DFT results

Calculations on As substituting for P (site 3 of 7) in Ga6AlP7 in R3m (1 in 21) with HSE06 yield a calculated widest band gap in the vicinity of the Fermi level of 2.206 eV and a calculated energy gap between occupied and unoccupied states of 2.206 eV.
With r2SCAN+D4, we obtain for Cu substituting for Hg in HgAt2 in P42/nmc (1 in 8) a calculated widest band gap in the vicinity of the Fermi level of 0.654 eV and a calculated energy gap between occupied and unoccupied states of 0.000 eV.